Within HSE06, Pb substituting for Zn in ZnGeO3 [Pnma] (1 in 8) is found to have a unit cell dimension a of 5.145 Å, a unit-cell edge length b of 7.359 Å, a cell parameter along the c axis of 5.058 Å, an average nearest-neighbor distance at the 4-coordinate dopant site of 2.361 Å and a relative variation of the volume per atom of 3.568 %. Ta-site Nb in Cs2TaClBr5 [I4mm] (1 out of 4) was studied in r²SCAN, where its electronic density of states near the Fermi level (within about 0.4 eV) equals 0.804 states/eV per atom. The (100) surface of SrCo2Ga5 [Immm] (7.9 Å film) was studied in HSE06 (remark: doubtful: it includes the strain energy of another functional's geometry), where its specific surface energy equals 1.3 J m⁻². Within rSCAN, a 2D sheet of zinc telluride [R-3m] (number of layers: 2) is found to have a calculated direct band gap of 1.284 eV. As measured, bulk ZnTe (cubic, F-43m) has a band gap of 2.26 eV (300 K). In-site Cu (6-fold site) in Pt2In3 [P-3m1] (1 out of 18) was studied in r²SCAN, where its unit cell dimension a equals 4.540 Å, its cell parameter along the c axis equals 5.559 Å, its average nearest-neighbor distance at the 6-coordinate dopant site equals 2.723 Å and its relative variation of the volume per atom equals -1.365 %. A neutral Ni-on-Zr antisite in Zr3PtNi2Zn3 [P31m] (relative to the pure elements, supercell of 27 atoms) was studied in MACE-MPA-0 (machine-learned potential), where its formation energy equals 2.0 eV. Within HSE06, S-site F in 1T-titanium disulfide (1 out of 18) is found to have a calculated largest spacing between adjacent energy levels near the Fermi level of 0.782 eV and a calculated energy of the lowest unoccupied state relative to the highest occupied state of 0.000 eV. In the lab, undoped TiS2 (P-3m1) shows a band gap of 0.2 eV (approximate, degenerate semiconductor). RaAg2SnS4 [I222] was studied in r²SCAN, where its average volume per atom equals 26 Å^3/atom.